Calculated properties

An Al-on-Ge substitution (AlGe) in yttrium palladium zinc germanide YPdZnGe2 in I-4m2 (substitution level 1/10) was studied in r²SCAN, where its unit cell dimension a equals 4.082 angstrom, its c-axis length equals 10.78 angstrom, its average distance from the impurity site to the 5 nearest atoms equals 2.462 angstrom and its volume change per atom equals -0.064 %.
A (110)-oriented surface of Ir5Pt intermetallic in P4/mmm (t_film = 7.7 Å) was studied in HISS (remark: doubtful), where its electronic density of states near the Fermi level (within about 0.2 eV) equals 1.077 states/eV per atom.